compound & symmetry & system & functional & calculated direct gap E$_g$,dir [eV] & measured \\
\hline
Ge$_3$Si$_3$N$_8$ & R3, #146 & +0.5% uniaxial strain along [0001] & LDA & 2.950 & - \\
cubic CdS & F$\bar{4}$3m, #216 & - & GW (G0W0@PBE) & 1.789 & band gap 2.4 eV (sphalerite) \\